aqueous half-reaction [Ti(OH)4(H2O)2] + H⁺ + e⁻ ⇌ [Ti(OH)3(H2O)3] by ωB97M-V/C-PCM//B3LYP-D4 with no outer waters (remark: the same calculation in ωB97M-V/SMD missed its lab check) => standard redox potential (vs. SHE) -0.43 V
aqueous half-reaction [Ce(H2PO4)(H2O)8]³⁺ + e⁻ ⇌ [Ce(H2PO4)(H2O)7]²⁺ + H2O, ligand, in any protonation state: phosphate by ωB97M-V/C-PCM//B3LYP-D4 with no outer waters and a literature proton hydration energy (remark: the same calculation in ωB97M-V/SMD missed its lab check) => standard redox potential (vs. SHE) 2.66 V
aqueous half-reaction [Cu(CO3)(H2O)4] + e⁻ ⇌ [Cu(CO3)(H2O)2]⁻ + 2 H2O, ligand, in any protonation state: carbonate by ωB97M-V/C-PCM//B3LYP-D4 with no outer waters and a literature proton hydration energy (remark: the same calculation in ωB97M-V/SMD missed its lab check) => standard redox potential (vs. SHE) 0.06 V
the aqueous half-reaction [MoO2(OH)(H2O)3]⁺ + e⁻ ⇌ [MoO(OH)3(H2O)] + H2O by LC-ωPBE-D3(BJ)/SMD//B3LYP-D4 with no outer waters and a literature proton hydration energy (remark: the same calculation in ωB97M-V/SMD missed its lab check; the method's mean absolute error on like measurements is 0.44 V) => standard redox potential (vs. SHE) 0.55 V
single-electron reduction of the [CoF$_2$(H$_2$O)$_4$]⁺ cation to its neutral form in water by PBE0-D3(BJ)/SMD//B3LYP-D4 with 12 explicit outer waters (remark: the method's mean absolute error on like measurements is 0.19 V) => standard redox potential (vs. SHE) 1.91 V
aqueous half-reaction [Cu(C4H4NO2)(H2O)4]⁺ + e⁻ ⇌ [Cu(C4H4NO2)(H2O)] + 3 H2O, ligand, in any protonation state: succinimidate by ωB97M-V/SMD//B3LYP-D4 with no outer waters and a literature proton hydration energy (remark: this method missed its lab check; the method's mean absolute error on like measurements is 0.49 V) => standard redox potential (vs. SHE) 0.66 V
single-electron reduction of the [Co(SO$_4$)(H$_2$O)$_5$]⁺ cation to its neutral form in water, ligand, in any protonation state: sulfate by r²SCAN-D4/SMD//B3LYP-D4 with no outer waters and a literature proton hydration energy (remark: the same calculation in ωB97M-V/SMD missed its lab check; the method's mean absolute error on like measurements is 0.26 V) => standard redox potential (vs. SHE) 1.41 V
aqueous half-reaction [Cu(C2H3O2)2(H2O)3] + e⁻ ⇌ [Cu(C2H3O2)2]⁻ + 3 H2O, ligand, in any protonation state: acetate by PBE0-D3(BJ)/SMD//B3LYP-D4 with 12 explicit outer waters (remark: the method's mean absolute error on like measurements is 0.19 V) => standard redox potential (vs. SHE) 0.20 V